DFT results

Within DFT (r2SCAN), the (010) NbBi3O7 surface (space group C2221) is found to have an ionization energy of 5.2 eV.